crystal & space group & system & theory & remark & result \\
\hline
Zr6CuTe2 & P-62m & - & r²SCAN & - & superconducting temperature at other mu star (0.10) 0.00 K; superconducting temperature at other mu star (0.16) 0.00 K \\
Bi₂P₄O₁₃ & C2/c & - & r²SCAN & - & highest mode slope 7.0 cm-1/GPa; highest mode Gruneisen parameter 0.27; least Gruneisen parameter of modes from 50 cm-1 -0.3; bulk modulus 50 GPa \\
Ba₃Sc₂MoO₉ & P3̄m1 & - & r²SCAN & - & rms displacement along one axis at 0 K (Ba) 0.036 Å; rms displacement along one axis at 0 K (Sc) 0.039 Å; rms displacement along one axis at 0 K (Mo) 0.030 Å; rms displacement along one axis at 0 K (O) 0.060 Å \\
Zr₄Fe₄Si₇ & I4/mmm & - & r²SCAN & - & mean phonon frequency (Zr) 184 cm-1; mean phonon frequency (Fe) 240 cm-1; mean phonon frequency (Si) 300 cm-1 \\
Sr2BiGaSe5 & Cmc21 & at 600 K & r2SCAN+rVV10 & - & lattice thermal conductivity (a) 1.2 W/(m K); lattice thermal conductivity (b) 0.46 W/(m K); lattice thermal conductivity (c) 0.56 W/(m K) \\
Ag₃AsSe₄ & I4̄2m & - & r2SCAN + SOC & The undoped crystal's own electrons and holes change the coefficient by 10 μV/K or more up to 10¹⁹ per cm³ at 300 K, up to 10²⁰ at 600 K and up to 10²⁰ at 900 K, and the second set's often at heavier doping and lower temperature too. Those values, of which some even have their sign reversed, hang on the gap, and on giving electrons and holes the same relaxation time. r2SCAN usually makes a gap too narrow. HSE06 gives these bands a gap of 0.56 eV & undoped Seebeck coefficient (a, 300 K) -68 μV/K; undoped Seebeck coefficient (a, 600 K) -61 μV/K; undoped Seebeck coefficient (a, 900 K) -62 μV/K; undoped Seebeck coefficient (c, 300 K) -55 μV/K; undoped Seebeck coefficient (c, 600 K) -45 μV/K; undoped Seebeck coefficient (c, 900 K) -9 μV/K \\
PbZrO₃ & Cm & conduction-band electrons & r2SCAN + SOC & - & Seebeck coefficient at 900 K (doping 1e+18 per cm³) -534 μV/K; Seebeck coefficient at 900 K (doping 1e+19 per cm³) -337 μV/K; Seebeck coefficient at 900 K (doping 1e+20 per cm³) -159 μV/K \\
Cd₂OS & I4̄2d & conduction-band electrons & HSE06 + SOC & - & Seebeck coefficient at 300 K (doping 1e+18 per cm³) -257 μV/K; Seebeck coefficient at 300 K (doping 1e+19 per cm³) -96 μV/K; Seebeck coefficient at 300 K (doping 1e+20 per cm³) -26 μV/K \\
MgCr₂O₄ & Cmcm & - & r2SCAN+U & - & mean on site force constant (Mg) 134 N/m; mean on site force constant (Cr) 370 N/m; mean on site force constant (O) 233 N/m \\
ZnPdTeO₆ & P3̄1c & - & r²SCAN & - & energy above hull 0.0 meV/atom; cohesive energy 3.76 eV/atom; density 6.54 g/cm³; formation energy with spin-orbit coupling -0.990 eV/atom \\
HgIn₂Se₄ & I4̄ & conduction-band electrons & r2SCAN + SOC & - & Seebeck coefficient at 600 K (doping 1e+18 per cm³) -318 μV/K; Seebeck coefficient at 600 K (doping 1e+19 per cm³) -144 μV/K; Seebeck coefficient at 600 K (doping 1e+20 per cm³) -47 μV/K \\
ordered HfSe₀.₅S₁.₅ & P3̄m1 & conduction-band electrons & HSE06 + SOC & - & Seebeck coefficient at 900 K (doping 1e+18 per cm³) -683 μV/K; Seebeck coefficient at 900 K (doping 1e+19 per cm³) -487 μV/K; Seebeck coefficient at 900 K (doping 1e+20 per cm³) -305 μV/K; Seebeck coefficient at 900 K (doping 1e+21 per cm³) -167 μV/K \\